Computed values

amorphous multicomponent oxide with In, Ga and Zn cations in a mole ratio of 2:1:2, Zn atom (bonded to 4 O; 1.78 Å from the defect) at an O vacancy (charge +2; the missing O was bonded to 2 In and 2 Zn; nearest metals Zn at 1.8 Å, In at 2.3 Å, Zn at 2.9 Å, In at 2.9 Å and Zn at 3.2 Å)
functional: r²SCAN
remark: such values missed their lab check; a learned potential made the glass
C_Q (e²qQ/h) of ⁶⁷Zn: 29.8 MHz
quadrupolar asymmetry parameter ηQ: 0.47

amorphous InGaZnO4 cooled from the melt at 3 K/ps, Zn atom (bonded to 4 O at 1.87 to 2.14 Å), undefected host, quenched structure no. 4
functional: LAK on r2SCAN geometries
remark: such values missed their lab check; a learned potential made the glass
C_Q (e²qQ/h) of ⁶⁷Zn: -25.1 MHz

amorphous multicomponent oxide with In, Ga and Zn cations in a mole ratio of 4:2:3, Zn atom (bonded to 4 O; 3.99 Å from the defect) at an O vacancy holding one H (charge -1; as H on metal; the missing O was bonded to 2 In and 2 Ga; nearest metals In at 1.5 Å, Zn at 1.7 Å, In at 2.3 Å, Ga at 2.8 Å and Ga at 3.7 Å)
functional: r²SCAN
remark: such values missed their lab check; a learned potential made the glass; metals trap two of the electrons, and in HSE06 such forms are almost never as stable as charge +1
C_Q (e²qQ/h) of ⁶⁷Zn: 24.4 MHz
quadrupolar asymmetry parameter ηQ: 0.86

amorphous Ga-Zn-O with Ga:Zn = 1:5, Zn atom (bonded to 4 O at 1.92 to 2.02 Å), undefected host, quenched structure no. 2
functional: r²SCAN
remark: such values missed their lab check; a learned potential made the glass
C_Q (e²qQ/h) of ⁶⁷Zn: 14.7 MHz
quadrupolar asymmetry parameter ηQ: 0.53

amorphous Ga-Zn-O with Ga:Zn = 1:2, Zn atom (bonded to 4 O at 1.94 to 2.02 Å) (the highest in coupling of 3 such), undefected host, quenched structure no. 2
functional: r²SCAN
remark: such values missed their lab check; a learned potential made the glass
C_Q (e²qQ/h) of ⁶⁷Zn: 20.2 MHz
quadrupolar asymmetry parameter ηQ: 0.44

amorphous In-Zn-O with In:Zn = 1:1, Zn atom (bonded to 5 O; 2.51 Å from the defect) at interstitial H (charge +1; as a hydroxyl; nearest metals Zn at 2.2 Å, Zn at 2.4 Å, Zn at 2.5 Å, In at 2.6 Å and In at 2.7 Å)
functional: r²SCAN
remark: such values missed their lab check; a learned potential made the glass; includes a lasting rearrangement of the glass
C_Q (e²qQ/h) of ⁶⁷Zn: 11.5 MHz
quadrupolar asymmetry parameter ηQ: 0.35

amorphous multicomponent oxide with In, Ga and Zn cations in a mole ratio of 2:1:3, Zn atom (bonded to 5 O; 3.28 Å from the defect) at an O vacancy holding one H (charge +1; as H on metal; the missing O was bonded to 1 In, 1 Ga and 2 Zn; nearest metals Ga at 1.8 Å, Zn at 2.0 Å, Zn at 2.4 Å, In at 2.6 Å and Zn at 3.5 Å)
functional: HSE06 on r2SCAN geometries
remark: such values missed their lab check; a learned potential made the glass
C_Q (e²qQ/h) of ⁶⁷Zn: 30.3 MHz

amorphous multicomponent oxide with In, Ga and Zn cations in a mole ratio of 1:2:1, Zn atom (bonded to 4 O; 3.92 Å from the defect) at an O vacancy (charge 0; the missing O was bonded to 1 In, 2 Ga and 1 Zn; nearest metals In at 1.4 Å, Ga at 1.8 Å, Zn at 2.5 Å, Ga at 2.5 Å and Ga at 3.5 Å)
functional: LAK on r2SCAN geometries
remark: such values missed their lab check; a learned potential made the glass
C_Q (e²qQ/h) of ⁶⁷Zn: -10.2 MHz

amorphous multicomponent oxide with In, Ga and Zn cations in a mole ratio of 1:1:4, Zn atom (bonded to 4 O; 3.99 Å from the defect) at interstitial H (charge -1; as H on metal; nearest metals Zn at 1.6 Å, Zn at 1.8 Å, In at 2.9 Å, Zn at 3.0 Å and In at 3.3 Å)
functional: LAK on r2SCAN geometries
remark: such values missed their lab check; a learned potential made the glass; usually not the lowest form at this charge
C_Q (e²qQ/h) of ⁶⁷Zn: 23.0 MHz

amorphous In-Ga-Zn oxide (In:Ga:Zn = 2:1:1), Zn atom (bonded to 6 O; to 4 O without the defect; 3.81 Å from the defect) at an O vacancy holding one H (charge +1; as H on metal; the missing O was bonded to 3 In and 1 Zn; nearest metals Zn at 1.9 Å, In at 2.2 Å, In at 2.4 Å, In at 2.6 Å and In at 3.5 Å)
functional: LAK on r2SCAN geometries
remark: such values missed their lab check; a learned potential made the glass
C_Q (e²qQ/h) of ⁶⁷Zn: 16.9 MHz

amorphous multicomponent oxide with In, Ga and Zn cations in a mole ratio of 1:1:2, Zn atom (bonded to 4 O at 1.93 to 2.08 Å), undefected host, quenched structure no. 3
functional: LAK on r2SCAN geometries
remark: such values missed their lab check; a learned potential made the glass
C_Q (e²qQ/h) of ⁶⁷Zn: -18.3 MHz

amorphous In-Zn-O with In:Zn = 1:5, Zn atom (bonded to 4 O; 3.43 Å from the defect) (the lower in coupling of 2 such) at an O vacancy holding two H (charge 0; as two H on metals; the missing O was bonded to 3 In; nearest metals In at 2.0 Å, In at 2.3 Å, In at 2.8 Å, Zn at 3.5 Å and Zn at 3.6 Å)
functional: r²SCAN
remark: such values missed their lab check; a learned potential made the glass
C_Q (e²qQ/h) of ⁶⁷Zn: 29.8 MHz
quadrupolar asymmetry parameter ηQ: 0.17

amorphous In-Zn-O with In:Zn = 1:3, Zn atom (bonded to 4 O; 3.00 Å from the defect) at an O vacancy holding one H (charge +1; as H on metal; the missing O was bonded to 2 In and 2 Zn; nearest metals Zn at 1.8 Å, In at 2.2 Å, In at 2.4 Å, Zn at 2.6 Å and Zn at 3.0 Å)
functional: LAK on r2SCAN geometries
remark: such values missed their lab check; a learned potential made the glass
C_Q (e²qQ/h) of ⁶⁷Zn: 23.5 MHz

amorphous multicomponent oxide with In, Ga and Zn cations in a mole ratio of 5:1:3, Zn atom (bonded to 4 O at 1.91 to 2.31 Å), undefected host, quenched structure no. 4
functional: r2SCAN with semicore states
remark: such values missed their lab check; a learned potential made the glass
C_Q (e²qQ/h) of ⁶⁷Zn: 36.6 MHz

amorphous multicomponent oxide with In, Ga and Zn cations in a mole ratio of 5:1:6, Zn atom (bonded to 4 O; 3.66 Å from the defect) at interstitial H (charge +1; as a hydroxyl; nearest metals Zn at 2.5 Å, Zn at 2.6 Å, In at 2.6 Å, In at 2.6 Å and In at 2.8 Å)
functional: HSE06 on r2SCAN geometries
remark: such values missed their lab check; a learned potential made the glass; the sign means little, as η is near 1
C_Q (e²qQ/h) of ⁶⁷Zn: -23.0 MHz

amorphous In-Ga-Zn oxide (In:Ga:Zn = 1:3:2), Zn atom (neighbours O at 1.97, 1.97, 2.01 and 2.04 Å; nearest metal Zn at 3.02 Å; 2.65 Å from the defect) at an O vacancy (charge +2; the missing O was bonded to 1 In, 1 Ga and 1 Zn; nearest metals In at 2.2 Å, Ga at 2.5 Å, Zn at 2.7 Å, Zn at 3.0 Å and Ga at 3.8 Å)
functional: r²SCAN
remark: such values missed their lab check; a learned potential made the glass; includes a lasting rearrangement of the glass; the sign means little, as η is near 1
C_Q (e²qQ/h) of ⁶⁷Zn: -8.3 MHz
quadrupolar asymmetry parameter ηQ: 0.91